Calculations on the (1 1 0) facet of Fe$_{5}$Ga in Cmmm (half a layer of Ga termination above Fe) with DFT (r2SCAN) yield a surface energy γ of 2.29 J m⁻². Calculations on Cr at infinite dilution in tetragonal SrRuO$_{3}$ in I4/mcm with DFT (r2SCAN) (remark: it replaces Ru; with a chemical potential of -1.12 eV for the replaced atom) yield an enthalpy of solution from the pure element of -4.75 eV. With r2SCAN with HSE06 band edges, we obtain for Cl on F's site in cubic BaF2 in Fm-3m (in the growth that favours it most) (remark: further charges may be stable) a formation energy (E$_{F}$ = E$_{g}$/2) of 1.33 eV. Calculations on the (0001) facet of MnPt$_{3}$Se$_{8}$ in R$\bar{3}$m (4 Se termination above MnPt$_{3}$, from the bulk band edges) with r2SCAN+rVV10 yield an IP of 5.35 eV. Calculations on the random-alloy phase of Pb$_{0.622}$Sn$_{0.378}$Se in Fm$\bar{3}$m with r2SCAN+rVV10 yield a mixing energy of 4.1 meV per atom, a regular solution parameter Ω of 0.035 eV per shared site, a volumetric mass density of 7.43 g/cm3 and a deviation from Vegard's law, (V − V$_{Vegard}$)/V$_{Vegard}$ of 0.5 %. Calculations on N vacancy in CsCa(N3)3·H2O in P-1 (site 2i at 0.04 0.82 0.45) with r2SCAN with HSE06 band edges yield a (+/0) defect level above the top of the valence band of 3.49 eV, a (+/0) defect level below the bottom of the conduction band of 1.92 eV, a (0/-) defect level above the top of the valence band of 4.53 eV, a (0/-) defect level below the bottom of the conduction band of 0.88 eV, a (-/2-) defect level above the top of the valence band of 5.21 eV and a (-/2-) defect level below the bottom of the conduction band of 0.19 eV. Calculations on a vacancy on the Ca sublattice ($\mathrm{v_{Ca}}$) in Ca$_{2}$VO$_{4}$Cl in Pbcm (4d site at (0.36, 0.53, 0.25), at the chemical potential limit giving the lowest defect formation energy) with r2SCAN with HSE06 band edges yield a formation energy (E$_{F}$ = E$_{g}$/2) of 1.92 eV. With DFT (r2SCAN), we obtain for the (010) surface of La4Au3Ge in Pmm2 (ending in La2Au2 over La2AuGe) a workfunction of 2.94 eV. With r2SCAN with HSE06 band edges, we obtain for a vacancy on the S sublattice ($\mathrm{V_{S}}$) in velikite (Cu$_{2}$HgSnS$_{4}$) (under the most favorable growth conditions for the defect) a formation energy (charge 0, Fermi level at VBM) of 0.83 eV, a formation energy (charge -1, Fermi level at VBM) of 1.86 eV and a formation energy (charge -2, Fermi level at VBM) of 2.82 eV. Calculations on the (010) surface of Sr2YGaTe5 in Cmc21 (ending in YTe over Te, from the bulk band edges) with hybrid DFT (HSE06) yield an IP of 5.38 eV. Calculations on the (1 1 0) facet of Er$_{2}$Ru$_{3}$Ge$_{5}$ in Ibam (Er termination above 2 Ge) with DFT (r2SCAN) yield a workfunction of 3.86 eV. With PBE0, we obtain for an oxygen–zirconium divacancy ($\mathrm{V_{O}}$–$\mathrm{V_{Zr}}$) in monoclinic ZrO$_{2}$ (remark: the host may rearrange around v_O–v_Zr(+1); the host may rearrange around v_O–v_Zr(0)) a (+/0) defect level above the top of the valence band of 1.92 eV.